Computed values

Calculations on AlLa₂LuO₆ in Cm with DFT-PBE yield an E_f of -3.28 eV per atom.
With rSCAN, we obtain for Ba4PbTi5O15 in P4/mmm (remark: doubtful: it includes the strain energy of another functional's geometry) an E_f of -3.23 eV per atom.
With PET-OMat-S (machine-learned potential), we obtain for CsCuI₃ in P6₃/mmc an E_f of -0.77 eV per atom.
Calculations on SrBaHfTiO6 in P4/mmm with MACE-MPA-0 (machine-learned potential) yield an E_f of -3.38 eV per atom.
With SCAN, we obtain for AlHf₂InO₆ in P4/mmm (remark: doubtful: it includes the strain energy of another functional's geometry) an E_f of -2.48 eV per atom.
With SevenNet-l3i5+D3(BJ) (machine-learned potential), we obtain for Na2TaNbO6 in P4mm an E_f of -2.55 eV per atom.
Calculations on Ti2Nb3C2N3 in Amm2 with SevenNet-0 (machine-learned potential) yield an E_f of -0.82 eV per atom.
With LAK, we obtain for ordered PtGe₀.₅Si₀.₅ in P4/mmm (remark: doubtful: it includes the strain energy of another functional's geometry) an E_f of -0.09 eV per atom.